Calculated properties

Crystal & Space group & Functional & Calculated density [g/cm3] \\
\hline
Ba2FeTeO6 & I4/mmm & r2SCAN+U & 6.68 \\